First-principles data

| formula | symmetry | case | method | remark | result |
|---|---|---|---|---|---|
| Bi$_2$AsS$_2$ (001) surface | P$\bar{1}$ | - | HSE06, as a correction to r2SCAN+rVV10 | - | ionization energy I from DFT-HSE06 6.07 eV; HSE06 electron affinity of the most stable surface 5.05 eV |
| In$_4$Sb$_2$Se$_9$ (101) surface | P2$_1$/m | - | HSE06, as a correction to r2SCAN+rVV10 | - | ionization energy I from DFT-HSE06 5.40 eV; HSE06 electron affinity of the most stable surface 3.80 eV |
| Ac6IrO12 | R-3 | (0001) surface | HSE06, as a correction to r2SCAN+rVV10 | - | ionization energy I from DFT-HSE06 5.89 eV; HSE06 electron affinity of the most stable surface 3.77 eV |
| RbAsF6 | R-3 | (11-20) surface | HSE06, as a correction to r2SCAN+rVV10 | - | ionization energy I from DFT-HSE06 11.29 eV; HSE06 electron affinity of the most stable surface 2.96 eV |
| Mg3NiO4 | Pm-3m | (100) surface | HSE06, as a correction to r2SCAN+U+rVV10 | from the mean of two faces 0.4 eV apart | ionization energy I from DFT-HSE06 5.78 eV; HSE06 electron affinity of the most stable surface 0.69 eV |
| Sr2YSbO6 | P21/c | (001) surface | HSE06, as a correction to r2SCAN+rVV10 | from the mean of two faces 1.2 eV apart; about 1.5 eV more on a face of like energy | ionization energy I from DFT-HSE06 5.97 eV; HSE06 electron affinity of the most stable surface 0.10 eV |
| BaNb$_2$O$_6$ (100) surface | Pmma | - | HSE06, as a correction to r2SCAN+rVV10 | from the mean of two faces 1.3 eV apart; about 0.9 eV more on a face of like energy; the crystal distorts in a learned potential | ionization energy I from DFT-HSE06 6.69 eV; HSE06 electron affinity of the most stable surface 3.40 eV |
| CsVOF$_3$ (110) surface | Pbam | - | HSE06, as a correction to r2SCAN+rVV10 | - | ionization energy I from DFT-HSE06 6.78 eV; HSE06 electron affinity of the most stable surface 2.45 eV |
| wurtz-stannite Ag$_2$CdGeS$_4$ (010) surface | - | - | HSE06, as a correction to r2SCAN+rVV10 | - | ionization energy I from DFT-HSE06 6.12 eV; HSE06 electron affinity 4.33 eV |
| CuHg2AlSe4 | I-4 | (102) surface | HSE06, as a correction to r2SCAN+rVV10 | - | ionization energy I from DFT-HSE06 5.78 eV; HSE06 electron affinity 4.91 eV |
| K$_2$Nb$_3$F$_9$ (001) surface | C2/m | - | HSE06, as a correction to r2SCAN+rVV10 | - | ionization energy I from DFT-HSE06 4.47 eV; HSE06 electron affinity 2.24 eV |
| tetradymite (Bi$_2$Te$_2$S) | - | (0001)-oriented surface | HSE06, as a correction to r2SCAN+rVV10 | - | ionization energy I from DFT-HSE06 5.36 eV; HSE06 electron affinity of the most stable surface 4.57 eV |